Within GGA-PBEsol, PtPd2NiSi4 (space group Pm, no. 6) (+3% strain along [010], no Poisson relaxation) is found to have a mean NN distance of 2.387 Å, a minimum first-shell distance around Pt of 2.366 Å and a largest Pt–ligand distance in the first coordination shell of 2.874 Å.
Within GGA-PBE, ScInGa2O6 (space group R3, no. 146) (remark: doubtful: it includes the strain energy of another functional's geometry) is found to have a formation energy from the elements of -2.11 eV/atom.
ordered Sn0.25Ge0.125Si0.625 (space group Pm, no. 6) was studied in DFT-LDA (remark: without LO-TO splitting), where its highest optical phonon frequency at Γ equals 442 1/cm.
Within GGA-PBE, CdHg6Se2Te5 (space group R3m) is found to have a V/N of 35.0 Å3/atom.
Pb2HfNbO6 (space group P4/mmm) was studied in LAK, where its DOS near EF (about ±0.2 eV) equals 0.349 states/eV per atom.
Within GGA-PBEsol, Mg6CdZnO8 (space group P4/mmm, no. 123) (+2% uniaxial deformation along [001]) is found to have a mean transverse normal strain of -0.534 %.
Within PET-OMAD-S+D3(BJ) (machine-learned potential), ordered Hg0.5Zn0.5Se (space group P3m1, no. 156) (P3m1 configuration, 38% heteroatomic pairs) is found to have a Debye temperature (elastic) of 184.2 K.
When SnO2 (P42/mnm) is measured, the band gap is 3.5 eV (rutile). Within GW (G0W0 from PBEsol), rutile stannic oxide (space group P42/mnm, no. 136) is found to have a theoretical band gap of 2.03 eV.